Computed values

Crystal; Space group; System; Functional; Hole mass (harmonic mean over directions) [m_e]; Energy relative to the unstrained cell [meV/atom]; Uniaxial stress, positive in tension [GPa]
NaSbTe₂; #166; +3.6% [0001] uniaxial strain; PBE+D3(BJ); 0.624; 3.917; 1.159